Crystal; Space group; Method; Remark; Energy of formation [eV/atom]
orthorhombic Ni4PtCoFe2; Pmmm; PW91; doubtful: it includes the strain energy of another functional's geometry; -0.1
HfZr2GeO8; Pmm2; r²SCAN; doubtful: it includes the strain energy of another functional's geometry; -3.1